- Ga3InP3As (R3m): MS0 calculated electronic band gap 0.72 eV
- magnesium zirconium nitride (MgZrN2), film, in (001) orientation,, t_film ≈ 11 Å, surface ∥ parent {11-20}_hex, Cd replacing the outermost Mg: HSEsol calculated electronic band gap 2.27 eV